DFT results

We ran r2SCAN molecular dynamics on the recoil ejection of Ti from the surface of TiN(100) with each replaced N exchanged for 3 Cl, 2.8 per nm², starting from the bare surface (kick along the outward normal to Ti, 1 Ti-N and 4 Ti-Cl bonds to the surface, 0.48 Å below the highest atom, 0.71 nm² cell at 0 K) (remark: not checked against measurements; the free atom's calculated spin isn't the real one's) and found that its outward kinetic energy left to the Ti once it has escaped (estimated after a recoil of 9.7 eV) is 0.15 eV and its outward kinetic energy left to the Ti once it has escaped (estimated after a recoil of 14.06 eV) is 4.60 eV.